DFT results

Crystal & Case & Method & Remark & Shift of the electron barrier (positive if the effective work function rises) [eV] \\
\hline
Y on Hf's site in a stack of monoclinic HfO$_2$(010) between TiN(001) electrodes with 3.7 more O per nm² & interface 1, 2.8 Å from the electrode's outermost plane, site with 6 O neighbours, 9.4×10¹³ per cm² & r2SCAN meta-GGA & one site in one model; only its sign was checked against measurements & 0.22 \\